Computed values

Task: estimate the DFT (r2SCAN) result for CaFe2(CO3)4 (space group P-1).
Answer: maximum local magnetic moment 3.94 μB, magnetization 0.00 T and energy by which FM order is favored over the best competing order -22 meV per magnetic atom

Q: What does r2SCAN+U give for ZrTiVO6 (space group P2_1/c)?
A: The maximum local magnetic moment is 0.76 μB, the magnetization is 0.00 T and the energy by which FM order is favored over the best competing order is -0.8 meV per magnetic atom.

Task: estimate the DFT (r2SCAN) result for CrNb14N15 (space group P-62m).
Answer: maximum local magnetic moment 1.70 μB, magnetization 0.00 T, unsigned degree of spin polarisation at EF 0.00 % and energy by which FM order is favored over the best competing order -29 meV per magnetic atom

Task: estimate the DFT (r2SCAN) result for Heusler Co2ZrAl.
Answer: maximum local magnetic moment 1.26 μB, magnetization 0.00 T, unsigned degree of spin polarisation at EF 0.00 % and energy by which FM order is favored over the best competing order -52 meV per magnetic atom
As measured, Co2ZrAl (Fm-3m) has a saturation moment per atom of 0.152 μB (at 4.2 or 5 K).

Q: What does DFT (r2SCAN) give for BaLa5Ir3 (space group C2/m)?
A: The maximum local magnetic moment is 0.05 μB, the magnetization is 0.00 T, the unsigned degree of spin polarisation at EF is 0.00 % and the energy by which FM order is favored over the best competing order is -9 meV per magnetic atom.

Q: What does DFT (r2SCAN) give for YMo2N3 (space group P2/m)?
A: The maximum local magnetic moment is 0.44 μB, the magnetization is 0.00 T, the unsigned degree of spin polarisation at EF is 0.00 % and the energy by which FM order is favored over the best competing order is -21 meV per magnetic atom.

Q: What does DFT (r2SCAN) give for Co2Pd3Zn4 (space group P4/nmm) (remark: the magnetic order is undecided)?
A: The maximum local magnetic moment is 2.11 μB, the magnetization is 0.36 T, the unsigned degree of spin polarisation at EF is 40 % and the energy by which FM order is favored over the best competing order is 0.0 meV per magnetic atom.

Task: estimate the DFT (PBEsol) result for TiNb2Fe2Ru2Ga (space group P-4m2) (remark: the magnetic order is undecided).
Answer: maximum local magnetic moment 0.54 μB, magnetization 0.00 T, unsigned degree of spin polarisation at EF 0.00 % and energy by which FM order is favored over the best competing order -2 meV per magnetic atom